{"compound": "fluorine at the [1-10] tilt Σ3 (112) symmetric coincidence-site-lattice grain boundary in BCC Ta", "system": "on the Ta site under the strongest compression, 1 solute/0.80 nm²", "method": "r2SCAN meta-GGA", "remark": "this method missed its lab check; the solute relaxes over 1 Å off that site", "solute binding energy relative to an interstitial site in bulk Ta, negative if bound [eV]": 0.91}